Pb₂Ti₃O₈(110) surface (C2/m), 16.0-Å-thick slab by HISS => conduction band minimum below the vacuum level 2.4 eV
CdHg2Se3 (Cmc21) by HSE06 => formation energy -0.5 eV atom⁻¹
Zr₂Sn₂S₇Se (Pm) by PET-MAD-S 1.6+D3(BJ) (machine-learned potential) (remark: without LO-TO splitting) => ω_max(Γ) 340 cm^-1
Sc₃PtNi₂(110) surface (P4/mmm), 9.0-Å-thick slab by HSE06 => near-Fermi-level density of states (DOS, window half-width ≈ 0.2 eV) 0.398 states/eV per atom